DFT results

Within DFT-LDA, VPt2Ga [P63/mmc, #194] is found to have a magnetization M of 0.01 μB/atom.

Within WC, Fe2GaGe [Fm-3m, #225] is found to have a magnetization M of 0.00 μB/atom.

TaMnNi2 [I4/mmm] was studied in rSCAN, where its magnetization M equals 0.70 μB/atom.

Within PBEsol+SOC, SmInTe2 [R-3m, #166] is found to have a magnetization M of 1.37 μB/atom.